Relaxed structures from a DFT study of interstitial O near the interface of HfO2/SiO2 on Si(001)

They can include metastable forms and reference structures, such as a clean host or a free molecule. Learned potentials proposed many of the starting structures, and made any amorphous part.

A periodic cell (H4Hf33O131Si122, charge -1, net moment 1 μB), relaxed in r2SCAN:
290
Lattice="10.8885 0 0 0 10.8885 0 1.0762 -0.3654 37.9438" pbc="T T T"
O 2.879 2.733 0.198
Si 4.052 3.867 0.268
Si 2.025 7.034 0.338
O 8.342 8.11 0.262
Si 9.484 9.266 0.251
Si 1.609 1.735 0.405
Si 4.136 9.379 0.388
Si 7.537 1.794 0.53
Si 7.222 6.961 0.491
Si 9.217 3.576 0.58
Si 0.275 8.14 1.529
Si 2.858 0.046 1.59
Si 5.707 2.783 1.634
Si 8.51 0.023 1.704
Si 3.049 5.464 1.716
Si 5.658 8.194 1.738
Si 8.342 5.37 1.788
Si 0.122 2.761 1.855
Si 4.308 1.37 2.944
Si 9.822 6.782 2.973
Si 1.566 9.521 2.973
Si 7.067 9.567 3.026
Si 1.592 4.15 3.054
Si 6.96 4.091 3.143
Si 4.369 6.799 3.112
Si 9.809 1.287 3.183
Si 8.439 8.154 4.348
Si 5.662 0.02 4.365
Si 2.965 2.724 4.356
Si 8.379 2.695 4.433
Si 0.245 5.478 4.428
Si 2.943 8.183 4.374
Si 5.675 5.456 4.515
Si 0.291 10.823 4.472
Si 4.324 9.532 5.739
Si 7.015 1.345 5.764
Si 1.643 1.355 5.761
Si 4.288 4.064 5.778
Si 9.77 4.075 5.756
Si 1.605 6.83 5.76
Si 7.094 6.82 5.777
Si 9.775 9.479 5.77
Si 2.989 0.002 7.139
Si 8.401 -0.025 7.093
Si 0.252 2.708 7.112
Si 5.672 2.712 7.122
Si 8.427 5.431 7.143
Si 2.948 5.454 7.115
Si 0.243 8.14 7.145
Si 5.7 8.174 7.115
Si 9.759 1.334 8.45
Si 4.352 1.358 8.5
Si 1.601 4.093 8.465
Si 7.04 4.059 8.475
Si 4.338 6.789 8.466
Si 9.784 6.783 8.509
Si 1.615 9.506 8.471
Si 7.071 9.52 8.479
Si 5.734 -0.002 9.843
Si 11.102 -0.049 9.808
Si 8.391 2.678 9.831
Si 2.993 2.765 9.817
Si 5.692 5.425 9.841
Si 2.993 8.157 9.837
Si 11.135 5.415 9.861
Si 8.41 8.146 9.856
Si 1.605 1.354 11.044
Si 4.359 4.085 11.245
Si 9.729 4.051 11.171
Si 1.626 6.789 11.185
Si 7.042 6.78 11.201
Si 4.406 9.504 11.172
Si 9.759 9.496 11.236
Si 7.07 1.325 11.256
Si 3.018 0.065 12.375
Si 11.107 2.624 12.421
Si 5.726 2.709 12.625
Si 8.385 5.415 12.569
Si 3.004 5.493 12.583
Si 5.736 8.145 12.612
Si 11.152 8.124 12.565
Si 8.38 -0.083 12.655
Si 1.579 4.013 13.685
Si 1.726 9.567 13.693
Si 4.337 1.298 13.895
Si 9.816 1.279 13.886
Si 9.787 6.75 13.924
Si 7.051 4.077 14.015
Si 4.298 6.889 14.018
Si 7.08 9.435 14.117
Si 0.6 0.141 15.112
Si 2.677 2.497 15.057
Si 10.987 5.111 15.089
Si 8.743 2.886 15.197
Si 3.395 8.807 15.159
Si 5.206 10.408 15.182
Si 5.853 5.701 15.319
Si 8.281 7.771 15.448
O 1.605 1.356 15.499
O 9.895 3.982 15.61
O 7.063 6.721 15.699
H 0.932 5.718 16.142
O 3.067 3.262 16.413
O 8.158 2.101 16.485
O 11.258 10.221 16.496
H 5.462 -0.068 16.589
O 2.702 8.819 16.641
O 5.092 5.33 16.69
O 8.954 7.985 16.907
Si 1.363 9.313 17.453
O 0.529 7.98 17.728
O 6.527 3.548 17.831
O 10.067 5.726 17.813
Si 7.851 2.63 18.017
Si 2.601 3.275 17.986
Si 9.971 7.331 18.035
O 1.093 3.893 18.083
Si 5.338 4.604 18.134
O 9.254 3.331 18.441
O 2.595 1.762 18.518
O 3.878 4.066 18.63
Si 10.504 4.38 18.654
O 1.825 10.156 18.731
O 7.368 1.433 18.944
O 5.946 5.615 19.217
Si 1.948 0.685 19.549
O 9.483 7.644 19.531
O 11.332 1.195 19.882
O 6.453 10.078 19.953
O 10.638 4.679 20.2
Si 7.387 0.49 20.28
O 1.012 7.208 20.33
O 8.987 0.246 20.482
Si 6.392 5.418 20.783
O 2.835 0.558 20.867
Si 10.39 7.564 20.914
O 3.716 8.177 20.925
O 7.799 4.688 21.029
Si 10.267 1.007 21.084
O 2.936 5.715 21.251
O 6.434 6.969 21.315
Si 2.395 7.256 21.271
Hf 5.588 8.957 21.322
O 5.245 4.488 21.455
O 6.844 1.192 21.616
O 10.396 8.943 21.695
O 9.949 2.439 21.853
Hf 9.63 4.492 21.894
Si 3.753 4.577 22.039
O 9.523 6.621 22.009
O 2.953 3.183 22.145
O 10.911 0.297 22.383
O 7.263 9.19 22.498
O 1.695 7.721 22.622
O 4.875 10.377 22.661
Hf 3.178 1.044 22.769
O 11.339 4.858 23.099
Hf 7.51 7.307 23.149
Hf 11.529 9.277 23.308
Hf 6.544 0.687 23.534
O 2.46 10.086 23.451
O 1.564 1.891 23.648
O 4.913 1.939 23.659
O 3.718 4.938 23.662
O 6.653 5.41 23.803
Hf 10.392 1.625 23.938
O 8.32 1.905 23.932
O 5.652 7.783 23.877
O 9.015 4.605 23.957
Hf 1.873 3.888 24.122
Hf 4.23 9.302 24.435
O 3.365 7.461 24.529
Hf 10.404 6.037 24.719
O 10.636 -0.167 24.793
O 8.692 7.481 24.75
Hf 7.453 3.671 24.856
Hf 4.989 6.072 24.884
O 11.342 7.895 24.862
O 6.114 10.119 24.989
O 11.022 3.12 25.244
O 3.635 0.394 25.254
O 1.326 5.519 25.512
O 6.578 1.633 25.569
Hf 4.561 2.237 25.742
O 5.561 4.09 25.712
O 2.734 3.09 25.862
Hf 2.136 7.354 26.088
O 6.594 6.449 26.342
O 3.765 8.925 26.454
O 8.605 9.826 26.493
O 3.775 5.971 26.573
O 9.71 6.03 26.595
Hf 6.821 -0.19 26.786
O 7.91 3.8 26.814
Hf 8.274 7.641 26.753
Hf 10.514 10.511 26.813
O 1.405 0.887 26.951
O 9.888 1.545 27.04
O 1.256 9.219 26.988
Hf 0.916 2.819 27.104
Hf 3.004 10.61 27.13
O 4.707 0.99 27.448
O 6.593 8.855 27.638
Hf 6.451 5.007 27.756
O 9.942 7.959 28.05
O 7.259 1.18 28.234
O 10.354 3.985 28.208
O 1.947 6.963 28.207
Hf 8.822 2.591 28.332
O 4.901 3.689 28.304
O 2.22 3.812 28.356
Hf 3.353 5.516 28.496
O 7.966 6.19 28.529
Hf 9.895 5.915 28.733
O 5.192 6.41 28.904
O 10.519 10.385 28.91
Hf 11.655 8.569 29.027
O 2.628 9.841 29.077
Hf 5.582 1.982 29.155
O 0.86 1.917 29.434
O 7.232 3.536 29.388
Hf 5.771 8.326 29.387
O 5.394 10.465 29.64
O 3.736 1.559 29.942
Hf 2.32 2.976 30.222
O 10.986 6.963 30.171
O 9.191 1.94 30.268
O 2.937 5.077 30.438
O 7.355 8.174 30.434
Hf 10.821 0.539 30.593
Hf 3.669 10.418 30.597
O 9.47 4.686 30.787
O 4.419 8.494 30.951
O 11.62 9.395 30.955
O 5.788 2.591 31.243
Hf 7.862 3.281 31.35
O 1.92 0.864 31.648
O 1.006 3.724 31.669
Si 10.522 4.518 31.983
Si 7.654 8.439 31.988
O 7.064 4.973 32.121
Hf 11.082 7.869 32.138
O 3.412 3.361 32.184
O 9.824 0.198 32.331
O 2.341 7.225 32.27
O 9.101 7.885 32.332
O 7.403 10.002 32.312
Hf 2.445 5.193 32.441
Si 4.786 2.618 32.522
O 7.716 1.77 32.663
O 11.172 5.819 32.677
O 6.453 7.635 32.838
O 3.187 9.845 32.769
Si 8.336 0.312 32.913
O 4.254 1.113 32.904
Hf 4.015 7.953 32.941
Si 2.721 0.485 33.015
O 4.699 5.953 32.99
O 9.747 3.587 33.111
Si 6.344 5.972 33.119
O 5.417 3.319 33.869
O 11.198 8.716 33.967
O 1.922 0.795 34.358
O 2.393 5.194 34.44
O 8.191 0.089 34.549
O 7.157 5.856 34.551
Si 9.961 3.447 34.741
O 3.387 7.629 34.855
O 11.481 2.893 35.133
O 8.778 2.522 35.328
O 9.618 4.913 35.333
O 9.249 7.471 35.317
O 3.468 2.565 35.402
Si 5.091 2.822 35.378
Si 2.423 6.454 35.429
Si 10.756 8.129 35.372
Si 1.938 1.98 35.453
Si 8.468 6.063 35.479
Si 7.781 1.259 35.561
O 6.171 1.602 35.601
O 11.814 6.986 35.818
O 5.422 3.84 36.632
O 10.797 9.234 36.622
O 1.853 1.283 36.935
O 2.872 5.865 36.908
O 7.854 5.99 37.002
O 8.142 0.759 37.066
H 5.867 9.578 37.125
H 10.817 3.667 37.225
O 4.131 7.872 37.894

A periodic cell (H4Hf33O131Si122), relaxed in HSE06:
290
Lattice="10.8885 0 0 0 10.8885 0 1.0762 -0.3654 37.9438" pbc="T T T"
O 2.886 2.716 0.157
O 8.347 8.1 0.226
Si 4.054 3.849 0.291
Si 9.485 9.257 0.285
Si 1.623 1.725 0.429
Si 2.026 7.043 0.372
Si 4.129 9.377 0.419
Si 7.224 6.965 0.513
Si 7.532 1.795 0.588
Si 9.204 3.567 0.625
Si 0.273 8.14 1.548
Si 2.858 0.044 1.614
Si 8.509 0.013 1.721
Si 5.698 2.782 1.661
Si 3.052 5.458 1.716
Si 5.658 8.191 1.749
Si 8.336 5.378 1.806
Si 0.131 2.757 1.86
Si 4.301 1.371 2.973
Si 9.818 6.786 2.997
Si 1.562 9.524 2.995
Si 7.063 9.566 3.048
Si 1.592 4.153 3.068
Si 4.371 6.794 3.124
Si 9.815 1.285 3.193
Si 6.955 4.099 3.162
Si 5.662 0.024 4.376
Si 2.961 2.733 4.368
Si 8.382 2.7 4.431
Si 0.248 5.484 4.435
Si 2.946 8.184 4.377
Si 8.438 8.16 4.362
Si 5.676 5.463 4.53
Si 0.292 10.829 4.486
Si 4.322 9.536 5.75
Si 1.643 1.365 5.776
Si 7.017 1.357 5.77
Si 4.285 4.074 5.792
Si 9.769 4.082 5.761
Si 1.606 6.84 5.769
Si 7.094 6.83 5.794
Si 9.772 9.49 5.784
Si 2.991 0.012 7.142
Si 8.402 -0.007 7.094
Si 0.251 2.721 7.114
Si 5.674 2.724 7.122
Si 8.432 5.442 7.146
Si 2.949 5.47 7.117
Si 0.247 8.153 7.147
Si 5.7 8.188 7.12
Si 4.354 1.373 8.504
Si 9.758 1.353 8.457
Si 1.601 4.11 8.466
Si 7.04 4.074 8.477
Si 4.336 6.806 8.472
Si 9.788 6.798 8.513
Si 1.615 9.521 8.478
Si 7.072 9.541 8.48
Si 5.741 0.019 9.839
Si 11.102 -0.03 9.801
Si 8.39 2.7 9.829
Si 2.995 2.784 9.806
Si 5.694 5.443 9.832
Si 2.996 8.177 9.838
Si 8.415 8.171 9.846
Si 11.141 5.435 9.858
Si 1.603 1.379 11.037
Si 4.361 4.104 11.236
Si 9.728 4.08 11.168
Si 1.628 6.811 11.189
Si 7.042 6.81 11.188
Si 4.41 9.531 11.172
Si 9.758 9.523 11.235
Si 7.072 1.348 11.26
Si 3.025 0.097 12.354
Si 11.099 2.645 12.4
Si 8.392 5.463 12.545
Si 5.724 2.734 12.614
Si 3.013 5.512 12.57
Si 5.746 8.173 12.598
Si 11.153 8.157 12.552
Si 8.383 -0.057 12.656
Si 1.577 4.031 13.663
Si 1.732 9.602 13.676
Si 4.332 1.325 13.888
Si 9.818 1.313 13.892
Si 9.782 6.799 13.925
Si 7.061 4.122 13.983
Si 4.318 6.91 14.004
Si 7.083 9.458 14.122
Si 2.663 2.513 15.027
Si 10.984 5.145 15.04
Si 0.611 0.17 15.084
Si 3.392 8.809 15.118
Si 8.749 2.952 15.156
Si 5.187 10.418 15.159
Si 5.893 5.746 15.284
O 1.611 1.374 15.536
Si 8.289 7.814 15.471
O 9.892 4.039 15.622
O 7.087 6.753 15.756
H 0.9 5.746 16.123
O 3.041 3.326 16.381
O 8.147 2.22 16.486
O 11.26 10.217 16.472
H 5.429 -0.067 16.573
O 2.679 8.772 16.615
O 5.136 5.336 16.667
O 8.956 8.036 16.971
Si 1.377 9.335 17.407
Si 2.602 3.35 17.935
O 10.062 5.801 17.882
O 0.535 8.058 17.895
Si 7.883 2.704 18.007
O 6.558 3.625 17.984
O 1.109 3.976 18.132
Si 5.335 4.664 18.114
Si 9.967 7.401 18.085
O 2.579 1.843 18.489
O 9.284 3.375 18.5
O 3.878 4.118 18.613
Si 10.517 4.445 18.659
O 1.878 10.205 18.674
O 7.432 1.468 18.919
O 5.861 5.712 19.233
Si 1.969 0.726 19.462
O 9.534 7.657 19.646
O 11.361 1.189 19.906
O 6.523 10.066 19.871
Si 7.428 0.499 20.201
O 10.643 4.764 20.224
O 9.011 0.203 20.452
Si 6.388 5.465 20.743
O 1.029 7.281 20.719
O 2.884 0.613 20.775
O 7.797 4.749 20.973
O 3.726 8.203 21.023
Si 10.258 1.009 21.05
Si 10.323 7.543 21.063
O 3.003 5.696 21.235
Hf 5.627 8.998 21.223
O 6.422 7.005 21.349
Si 2.512 7.214 21.364
O 5.308 4.519 21.508
O 6.862 1.13 21.568
O 9.913 2.434 21.818
Hf 9.591 4.473 21.844
O 10.349 8.861 21.945
Si 3.818 4.582 22.064
O 9.454 6.589 22.145
O 3.015 3.203 22.168
O 10.816 0.302 22.395
Hf 3.155 1.093 22.647
O 7.128 9.216 22.577
O 4.834 10.377 22.567
O 1.957 7.557 22.943
O 11.302 4.825 23.077
Hf 7.374 7.302 23.233
O 2.388 10.109 23.293
Hf 6.559 0.615 23.469
O 1.526 1.917 23.539
Hf 11.423 9.442 23.456
O 4.905 1.845 23.626
O 3.705 5.009 23.662
O 6.725 5.384 23.847
Hf 10.36 1.704 23.9
O 8.296 1.827 23.919
O 9.034 4.439 23.979
O 2.873 7.625 24.027
O 5.474 7.67 24.015
Hf 1.858 3.89 24.111
Hf 4.165 9.365 24.287
Hf 10.297 5.995 24.674
O 10.624 -0.1 24.822
O 8.598 7.442 24.788
O 11.227 7.908 24.829
Hf 7.457 3.563 24.919
Hf 5.087 5.887 24.982
O 6.025 10.104 24.96
O 3.564 0.304 25.203
O 11.06 3.075 25.262
O 1.258 5.529 25.421
O 6.579 1.58 25.545
O 5.515 3.953 25.614
Hf 4.535 2.116 25.684
O 2.749 3.043 25.806
Hf 1.984 7.334 26.073
O 3.576 8.764 26.168
O 3.668 6.062 26.438
O 6.61 6.305 26.43
O 8.575 9.79 26.503
O 9.694 6.014 26.586
Hf 6.773 -0.207 26.77
Hf 8.262 7.598 26.812
O 7.871 3.739 26.863
Hf 10.458 10.491 26.871
O 1.44 0.816 26.976
O 1.201 9.178 26.974
O 9.912 1.522 27.069
Hf 0.931 2.752 27.129
Hf 2.965 10.48 27.07
O 4.713 0.86 27.389
O 6.513 8.833 27.611
Hf 6.536 4.97 27.962
O 9.937 7.941 28.05
O 1.849 6.879 28.113
O 7.262 1.152 28.214
O 10.371 3.953 28.187
O 4.939 3.676 28.339
O 2.26 3.771 28.295
Hf 8.846 2.552 28.387
Hf 3.35 5.486 28.445
O 8.025 6.189 28.612
Hf 9.964 5.887 28.755
O 5.172 6.406 28.871
O 10.538 10.361 28.926
Hf 11.656 8.547 29.045
O 2.709 9.717 29.007
Hf 5.589 1.907 29.184
O 0.871 1.912 29.424
O 7.282 3.51 29.429
Hf 5.759 8.346 29.422
O 5.402 10.493 29.675
O 3.718 1.531 29.887
Hf 2.336 2.987 30.206
O 11.025 6.955 30.155
O 9.217 1.901 30.283
O 2.884 5.104 30.346
O 7.358 8.208 30.421
Hf 10.852 0.525 30.632
Hf 3.64 10.404 30.595
O 9.537 4.654 30.774
O 4.424 8.511 30.946
O 11.678 9.384 30.943
O 5.836 2.521 31.234
Hf 7.913 3.257 31.422
O 1.933 0.851 31.628
O 1.063 3.709 31.684
Si 10.575 4.504 31.99
Si 7.691 8.425 31.983
O 3.501 3.402 32.066
O 7.068 4.948 32.11
Hf 11.128 7.869 32.188
O 9.855 0.171 32.335
O 2.39 7.228 32.264
O 9.144 7.86 32.259
O 7.453 9.977 32.335
Si 4.818 2.608 32.51
Hf 2.511 5.204 32.453
O 11.229 5.819 32.642
O 7.764 1.734 32.667
O 3.197 9.85 32.738
O 6.489 7.613 32.809
O 4.238 1.119 32.853
Si 8.376 0.281 32.959
Si 2.723 0.484 33.018
O 4.725 5.962 32.965
Hf 4.047 7.961 32.988
O 9.772 3.589 33.099
Si 6.373 5.957 33.126
O 5.418 3.301 33.856
O 11.18 8.723 33.972
O 1.915 0.794 34.34
O 2.433 5.22 34.415
O 7.179 5.848 34.539
O 8.226 0.075 34.576
Si 9.982 3.438 34.759
O 3.403 7.629 34.839
O 11.505 2.888 35.111
O 3.48 2.54 35.348
O 8.793 2.503 35.283
O 9.621 4.907 35.309
O 9.257 7.46 35.281
Si 5.103 2.799 35.391
Si 10.751 8.134 35.399
O 6.192 1.581 35.548
Si 1.952 1.961 35.473
Si 8.478 6.059 35.503
Si 2.438 6.457 35.451
Si 7.801 1.251 35.591
O 11.82 6.977 35.752
O 5.433 3.807 36.63
O 10.812 9.215 36.636
O 1.878 1.262 36.93
O 2.873 5.891 36.911
O 7.865 5.994 37.003
O 8.149 0.794 37.088
H 10.752 3.623 37.236
H 5.853 9.578 37.151
O 4.122 7.878 37.894

A periodic cell (H4Hf33O131Si122), relaxed in HSE06:
290
Lattice="10.8885 0 0 0 10.8885 0 1.0762 -0.3654 37.9438" pbc="T T T"
O 2.881 2.716 0.16
O 8.344 8.102 0.215
Si 4.054 3.844 0.289
Si 9.485 9.257 0.265
Si 1.62 1.722 0.428
Si 2.027 7.046 0.369
Si 4.127 9.382 0.421
Si 7.222 6.967 0.502
Si 7.53 1.793 0.581
Si 9.2 3.567 0.621
Si 0.269 8.143 1.541
Si 2.855 0.046 1.619
Si 8.511 0.012 1.712
Si 5.697 2.779 1.66
Si 3.052 5.459 1.712
Si 5.657 8.193 1.745
Si 8.332 5.381 1.801
Si 0.128 2.759 1.857
Si 4.298 1.375 2.977
Si 9.813 6.791 2.993
Si 1.556 9.526 2.996
Si 7.062 9.569 3.044
Si 1.588 4.157 3.065
Si 4.368 6.797 3.122
Si 9.81 1.287 3.19
Si 6.951 4.101 3.159
Si 5.66 0.026 4.377
Si 2.957 2.739 4.369
Si 8.378 2.703 4.43
Si 0.244 5.488 4.433
Si 2.942 8.187 4.377
Si 8.434 8.164 4.361
Si 5.672 5.467 4.53
Si 0.286 10.834 4.488
Si 1.636 1.372 5.778
Si 7.011 1.362 5.772
Si 4.279 4.081 5.794
Si 9.763 4.089 5.762
Si 1.599 6.845 5.771
Si 7.088 6.836 5.795
Si 4.316 9.541 5.751
Si 9.765 9.496 5.786
Si 2.985 0.019 7.145
Si 8.395 -0.001 7.099
Si 0.245 2.729 7.118
Si 5.668 2.731 7.125
Si 8.426 5.448 7.148
Si 2.942 5.475 7.122
Si 0.239 8.159 7.15
Si 5.694 8.193 7.123
Si 4.346 1.382 8.508
Si 9.75 1.362 8.461
Si 1.593 4.118 8.473
Si 7.033 4.082 8.482
Si 4.328 6.813 8.477
Si 9.778 6.807 8.519
Si 1.607 9.529 8.482
Si 7.062 9.55 8.486
Si 5.731 0.03 9.847
Si 11.094 -0.02 9.808
Si 8.383 2.709 9.837
Si 2.986 2.791 9.816
Si 5.685 5.45 9.839
Si 2.988 8.186 9.843
Si 11.132 5.445 9.867
Si 8.406 8.18 9.854
Si 1.594 1.386 11.049
Si 4.351 4.112 11.246
Si 9.72 4.088 11.179
Si 1.62 6.823 11.197
Si 7.029 6.82 11.196
Si 4.396 9.545 11.179
Si 9.746 9.536 11.243
Si 7.062 1.36 11.27
Si 3.011 0.104 12.373
Si 11.093 2.655 12.413
Si 5.712 2.741 12.629
Si 3.003 5.522 12.579
Si 8.378 5.47 12.553
Si 5.73 8.188 12.604
Si 11.147 8.175 12.559
Si 8.373 -0.041 12.669
Si 1.572 4.039 13.68
Si 1.714 9.619 13.704
Si 4.319 1.331 13.908
Si 9.81 1.329 13.909
Si 9.775 6.812 13.918
Si 7.044 4.134 13.999
Si 4.298 6.931 14.01
Si 7.063 9.474 14.13
Si 10.975 5.164 15.042
Si 0.599 0.192 15.117
Si 2.659 2.528 15.055
Si 8.74 2.97 15.169
Si 3.356 8.81 15.157
Si 5.163 10.419 15.186
Si 5.879 5.776 15.285
Si 8.286 7.831 15.46
O 1.603 1.395 15.571
O 9.878 4.066 15.63
O 7.09 6.766 15.747
H 0.892 5.769 16.123
O 3.057 3.342 16.404
O 8.151 2.234 16.504
O 11.247 10.244 16.509
H 5.42 -0.058 16.595
O 2.616 8.743 16.646
O 5.114 5.422 16.68
O 8.96 8.047 16.957
Si 1.357 9.376 17.463
O 6.578 3.715 17.928
O 10.119 5.845 17.908
Si 7.885 2.772 18.008
Si 2.642 3.384 17.965
Si 5.348 4.739 18.116
Si 9.928 7.433 18.115
O 11.359 8.168 18.053
O 1.135 3.981 18.166
O 2.709 1.888 18.549
O 9.3 3.423 18.482
O 3.894 4.201 18.628
Si 10.543 4.471 18.674
O 1.928 10.269 18.683
O 7.397 1.592 18.972
O 5.892 5.759 19.253
Si 2.059 0.774 19.501
O 9.347 7.63 19.645
O 0.576 1.316 19.897
O 6.678 10.103 19.855
Si 7.523 0.563 20.197
O 10.63 4.771 20.246
O 9.125 0.304 20.329
O 2.919 0.585 20.84
Si 6.415 5.459 20.758
O 0.717 7.185 20.927
Si 10.344 1.077 21.008
O 7.793 4.674 20.97
Si 9.984 7.596 21.13
Hf 5.879 9.06 21.3
O 6.506 6.987 21.386
O 5.292 4.527 21.485
O 7.015 1.104 21.623
O 3.029 5.815 21.632
O 4.081 8.256 21.821
O 9.954 2.443 21.852
Hf 9.593 4.463 21.866
O 1.455 7.931 21.896
O 9.989 8.919 21.987
O 2.984 3.172 22.133
Si 3.856 4.508 22.162
O 9.249 6.559 22.188
O 10.906 0.309 22.315
Si 2.937 7.259 22.306
O 4.952 10.51 22.586
Hf 3.198 1.051 22.732
O 7.229 9.155 22.663
O 11.311 4.848 23.099
Hf 7.416 7.195 23.317
Hf 11.362 9.421 23.327
O 2.397 9.973 23.288
Hf 6.557 0.701 23.53
O 1.551 1.877 23.59
O 4.945 1.975 23.645
O 3.819 4.755 23.802
Hf 10.381 1.655 23.904
O 6.698 5.297 23.874
O 3.052 7.353 23.941
O 8.338 1.868 23.966
O 9.036 4.468 24.002
Hf 1.847 3.85 24.139
Hf 4.242 9.256 24.149
O 5.616 7.64 24.174
O 11.342 7.807 24.612
Hf 10.32 5.95 24.724
O 10.582 -0.174 24.76
O 8.662 7.399 24.848
O 6.035 10.122 24.942
Hf 7.484 3.568 24.962
Hf 5.089 5.875 25.041
O 3.593 0.342 25.064
O 11.044 3.053 25.257
O 1.29 5.473 25.458
O 6.586 1.596 25.563
Hf 4.54 2.149 25.702
O 5.574 3.979 25.824
O 2.73 3.014 25.851
Hf 2.043 7.309 25.977
O 3.57 8.776 26.03
O 6.637 6.28 26.448
O 3.683 6.054 26.465
O 8.562 9.76 26.514
O 9.747 5.994 26.637
Hf 6.755 -0.243 26.765
Hf 10.45 10.463 26.839
O 1.412 0.784 26.896
O 7.935 3.726 26.888
Hf 8.257 7.567 26.858
O 1.171 9.125 26.866
Hf 2.958 10.473 26.93
O 9.9 1.491 27.045
Hf 0.926 2.727 27.145
O 4.681 0.82 27.345
O 6.483 8.808 27.602
Hf 6.51 4.896 27.943
O 1.873 6.896 28.053
O 9.913 7.925 28.084
O 7.244 1.113 28.215
O 10.37 3.909 28.209
O 2.243 3.778 28.302
Hf 8.843 2.505 28.384
O 4.915 3.622 28.411
Hf 3.33 5.492 28.459
O 8.012 6.138 28.613
Hf 9.95 5.845 28.778
O 5.169 6.371 28.865
O 2.721 9.7 28.875
O 10.567 10.339 28.89
Hf 11.677 8.511 28.982
Hf 5.578 1.849 29.216
O 0.905 1.876 29.386
O 7.286 3.464 29.43
Hf 5.734 8.317 29.412
O 5.363 10.466 29.674
O 3.702 1.495 29.896
O 11.067 6.931 30.132
Hf 2.348 2.978 30.198
O 9.248 1.873 30.279
O 2.867 5.109 30.354
O 7.347 8.208 30.394
Hf 3.559 10.353 30.531
Hf 10.873 0.499 30.603
O 9.544 4.638 30.776
O 4.37 8.472 30.906
O 0.887 9.363 30.886
O 5.848 2.476 31.249
Hf 7.924 3.234 31.415
O 1.932 0.84 31.623
O 1.069 3.685 31.678
O 3.521 3.398 32.046
Si 10.588 4.488 31.989
Si 7.707 8.408 31.953
O 7.07 4.918 32.102
Hf 11.159 7.859 32.148
O 9.168 7.848 32.197
O 9.876 0.109 32.301
O 2.395 7.213 32.272
O 7.467 9.952 32.334
Si 4.824 2.595 32.517
Hf 2.521 5.19 32.455
O 11.242 5.809 32.628
O 7.808 1.707 32.655
O 3.208 9.841 32.714
O 6.506 7.59 32.778
Si 8.405 0.248 32.947
O 4.235 1.126 32.898
Si 2.733 0.472 33.01
O 4.733 5.954 32.954
Hf 4.055 7.955 32.973
O 9.785 3.581 33.101
Si 6.38 5.939 33.111
O 5.425 3.302 33.857
O 11.184 8.706 33.94
O 1.918 0.776 34.332
O 2.446 5.208 34.417
O 7.189 5.837 34.524
O 8.257 0.061 34.567
Si 9.993 3.428 34.76
O 3.418 7.622 34.826
O 11.516 2.876 35.111
O 3.488 2.523 35.35
O 8.803 2.494 35.278
O 9.629 4.898 35.309
O 9.264 7.45 35.259
Si 5.112 2.784 35.386
Si 2.449 6.454 35.442
Si 10.758 8.126 35.373
O 6.205 1.567 35.53
Si 1.96 1.942 35.467
Si 8.485 6.051 35.491
Si 7.815 1.238 35.578
O 11.831 6.975 35.733
O 5.442 3.788 36.628
O 10.814 9.206 36.614
O 1.882 1.247 36.927
O 2.88 5.895 36.907
O 7.866 5.996 36.99
O 8.152 0.787 37.081
H 10.752 3.623 37.233
H 5.851 9.587 37.154
O 4.12 7.885 37.892
